First-principles data

With r²SCAN+rVV10, we obtain for the etch step (*O)SiF3 + HF(g) → *OH + SiF4(g) (HF breaking the last Si-O back bond, with a neighbouring group of the surface as the proton's relay; once the site has reacted with 2 HF) on α-quartz SiO2(10-10) surface with 7.6 vicinal Si-OH groups per nm² (supercell cross-section 1.31 nm²) (remark: not checked against measurements; a better way to the gas may need less; other bonds change too) a desorption energy E_des of the volatile product of 0.39 eV.
Calculations on the etch step (*Si)SiCl3 → *SiCl + SiCl2(g) (SiCl2 leaving; once the site has reacted with 2 HCl) on slab of Si(110) whose top-layer atoms are each capped with one H (supercell cross-section 1.25 nm²) with r²SCAN+rVV10 (remark: this method missed its lab check on desorption; may include the relief of strain in an etched pit; other bonds change too) yield a desorption energy E_des of the volatile product of 0.38 eV.
With rev-vdW-DF2//r²SCAN+rVV10, we obtain for the reaction O-H* + Mn(EtCp)2 → O-Mn(EtCp)* + EtCpH (first ligand exchange) on hydroxylated (0001) surface of α-Al2O3 with a bridging OH density of 15.3 nm⁻² (periodic surface cell, 1.37 nm²) (remark: not checked against measurements) a desorption energy of the gas-phase product of 0.76 eV.
Calculations on the etch step (*N)SiF3 + Cl(g) → *N• + SiClF3(g) (Cl• breaking the last Si-N back bond, from the Si side; once the site has reacted with 2 HF) on β-Si3N4(0001) (θ_F = 6.0 nm⁻², θ_NH = 6.0 nm⁻²) (1.50 nm^2 surface supercell) with HSE06-D3(BJ)//r²SCAN+rVV10 (remark: not checked against measurements) yield a desorption energy of the volatile product of 0.39 eV.
With rev-vdW-DF2//r²SCAN+rVV10, we obtain for the etch step *OH + *OH → *O + H2O(g) (H2O forming from OH and a neighbouring OH; once the site has reacted with 2 HF) on clean m-ZrO2(-111) (1.33 nm^2 surface supercell) (remark: not checked against measurements; a better way to the gas may need less) a desorption energy of the volatile product of 1.64 eV.
With HSE06-D3(BJ)//r²SCAN+rVV10, we obtain for the reaction O-Zr(C5H5)(NMe2)2* + H2O → O-Zr(C5H5)(NMe2)(OH)* + HNMe2 (co-reactant's ligand exchange; following O-H* + ZrCp(NMe2)3 → O-Zr(C5H5)(NMe2)2* + HNMe2; the grafted Zr is bonded to two O of the surface) on hydroxylated monoclinic HfO2(-111) with 2.3 terminal and 2.3 bridging OH/nm² (periodic surface cell, 1.31 nm²) (remark: not checked against measurements; includes a rearrangement after desorption) a desorption energy of the gas-phase product of -1.05 eV.
With RPBE//r²SCAN+rVV10, we obtain for the etch step *Zn + *SH + HI(g) → *Zn-I + H2S(g) (HI turning SH into H2S) on zinc-blende ZnS(110), with one H2S for each top Zn, a third of them split into SH and H (1.22 nm² cell) (remark: not checked against measurements; includes a rearrangement after desorption) a desorption energy of the volatile product of -0.96 eV.